First-principles data

the second transition state in the aqueous cleavage of the Zn-O bond of Zn(OH)(H2O)2-OIn(OH)2(H2O) (a cluster model of an oxide of In, Ga, Zn or Sn, such as IGZO or ITO) by HF, 3 further explicit waters, etchant at 1 mol/L, a path on which the metal first binds the new group; at this point: Zn-O forms and Zn-O breaks
functional: ωB97M-V/SMD//B3LYP-D4
Wiberg bond index of the Zn–O bond to the leaving group: 0.04
intrinsic atomic orbital (IAO) charge on the Zn center: 1.57 e
IAO charge on the leaving O: -0.96 e
WBI of the forming Zn–O bond: 0.12